Ga [No. 64]
functional: r²SCAN
formation energy: 0.00 eV per atom

Ga$_{3}$Ni$_{12}$Nb [No. 123]
functional: r²SCAN
remark: the magnetic order is undecided
largest atomic moment: 0.43 μB
magnetisation: 0.12 T
size of the spin polarisation at Fermi level: 66 %
lead of parallel spins over the best other order: 0.0 meV per magnetic atom

BaPt3Cu2 [P6/mmm], (21-31) surface
functional: r²SCAN
surface energy: 1.48 J/m²

Ba6IrAu [C2/m]
functional: r²SCAN
formation energy: -0.35 eV per atom